Compound	Space group	Case	Theory	Result
ordered HfS1.2Se0.8	P3m1, #156	point defect Bi(Hf) (site 4 of 5), site fraction 1/15	PBE+D3(BJ)	lattice constant a 3.669 Å; lattice constant c 29.48 Å; mean distance from the doped site to its 6 nearest neighbours 2.728 Å; change in volume per atom 0.998 %
(11-20) hexagonal MgB2 surface	-	7.6 Å thick film	SevenNet-0 (machine-learned potential)	surface energy 2.22 J/m2